Fd-3m TiW(100) [bcc (100)] on R-3m CdCl2(0001), fit 2 by r2SCAN+rVV10 with HSE06 band edges (remark: this method failed a lab check: a barrier's change between two metals on one substrate) => Schottky barrier to the conduction band 1.04 eV, Schottky barrier to the valence band 3.83 eV
LiF (100)/SrCu2O2 (101) heterointerface by r2SCAN+rVV10 with HSE06 band edges => valence band discontinuity ΔE_v (positive if higher in LiF) -5.02 eV, conduction band discontinuity ΔE_c (positive if higher in LiF) 3.74 eV